Calculated properties

r2SCAN+rVV10 predicts that the magnesium hafnium nitride MgHfN2 (I4_1/amd) has a free path beyond which half of the heat is carried at 300 K by the Boltzmann equation in r2SCAN of 275.5 nm, a mean lattice thermal conductivity with one isotope of each element at 300 K by the Boltzmann equation in r2SCAN of 17.38 W/(m K) and a share of the heat-carrying phonons' scattering that is by four-phonon collisions at 300 K by the Boltzmann equation in r2SCAN of 10.3 %.
DFT (r2SCAN) predicts that the yttrium platinum selenide Y2PtSe (Cmcm) has a free path beyond which half of the heat is carried at 300 K by the Boltzmann equation in r2SCAN of 14.2 nm and a share of the heat-carrying phonons' scattering that is by four-phonon collisions at 300 K by the Boltzmann equation in r2SCAN of 9.4 %.
DFT (r2SCAN) predicts that Tl5SbO5 (Cmc2_1) has a free path beyond which half of the heat is carried at 300 K by the Boltzmann equation in r2SCAN of 5.0 nm and a share of the heat-carrying phonons' scattering that is by four-phonon collisions at 300 K by the Boltzmann equation in r2SCAN of 20.7 %.
DFT (r2SCAN) predicts that the calcium cobalt nitride CaCoN (P4_2/mmc) has a free path beyond which half of the heat is carried at 300 K by the Boltzmann equation in r2SCAN of 25.7 nm, a share of the heat-carrying phonons' scattering that is by four-phonon collisions at 300 K by the Boltzmann equation in r2SCAN of 5.6 % and a share of the lattice thermal conductivity in r2SCAN at 300 K that is left in grains of 50 nm of 60.4 %.